Calculated properties

Calculations on orthorhombic Ba4SeTe3 in Pmmm with DFT (LDA) yield a lowest Γ-point phonon frequency excluding acoustic modes (imaginary reported as negative) of 42.59 cm⁻¹.
Calculations on Na2YAgI5Br in P1 with DFT-HSE06 yield a lowest Γ-point phonon frequency excluding acoustic modes (imaginary reported as negative) of 25.09 cm⁻¹.